Computed values

| compound | symmetry | functional | result |
|---|---|---|---|
| MnLaSe3 | #14 | r2SCAN+rVV10 | shortest Mn–Se distance 2.46 Å; shortest La–Se distance 3.04 Å |
| Sn3Mg4 | #71 | r2SCAN meta-GGA | real part of the dielectric function at 633 nm -3.3; imaginary permittivity ε″ at 633 nm 26 |
| ThAg2Br8 | #12 | r2SCAN+rVV10 | m*_DOS,h 3.7 m0; effective density of states in the valence band at 300 K 1.8e+20 cm⁻³; energy separation between the two highest valence bands 0.00 eV |
| Mg2MnP2O8 | #14 | r2SCAN+U | incompressibility 76 GPa |
| RhY2P | #38 | r2SCAN meta-GGA | E_form -1.28 eV per atom |
| Zn6CuNi2 | #164 | r2SCAN meta-GGA | E_form -0.14 eV per atom |
| SnNiHf10Sb4 | #97 | r2SCAN meta-GGA | bulk resistivity times mean free path along the axis where the product is largest 39.7 ×10⁻¹⁶ Ω m² |
| Ag5AsSe4 | #1 | r2SCAN+rVV10 | hole effective mass mh* at 9° from the (100) normal 0.44 m0; effective mass of holes at 9° to the b-axis 1.2 m0; m* of holes at 2° from the normal to (001) 11 m0 |